Computed values

When AgAu7Sn8Sb8 (#1) is calculated with optPBE-vdW (remark: doubtful: it includes the strain energy of another functional's geometry), the energy of mixing from AuSnSb and AgSnSb in the Pbca structure is 4.908 meV/atom.